## C replacing O, plus added F, near the interface of an amorphous SiO2 layer on amorphous InGaZnO4, 1.7 Å into the amorphous InGaZnO4 from interface 1
r2SCAN results
remark: one site in one model; one charge is only metastable; the glass itself may hold the carrier; the passivant doesn't stay bonded at the defect; includes a wider rearrangement of the stack; an unsure charge correction; the same calculation in HSE06 missed its lab check
(+5/+3) charge transition level above the VBM of amorphous InGaZnO4: 1.79 eV
(+3/-1) charge transition level above the VBM of amorphous InGaZnO4: 2.02 eV

## interstitial O near the interface of amorphous Al2O3 on amorphous InGaZnO4, 0.9 Å into the amorphous Al2O3 from interface 2, bonded to 2 O at charge +2, bonded to 3 Al at charge -2
HISS results
remark: one site in one model; not converged with the cell's size; the same calculation in HSE06 missed its lab check
(0/-2) charge transition level above the VBM of amorphous InGaZnO4: 2.83 eV